Calculated properties

Within LAK on r2SCAN geometries, an O atom (bonded to 3 In and 1 Zn at 1.91 to 2.29 Å) in InGaZnO4 in the amorphous state (no defects, quench #6) (remark: such values missed their lab check; a learned potential made the glass) is found to have a ¹⁷O quadrupolar coupling constant C_Q of -1.90 MHz.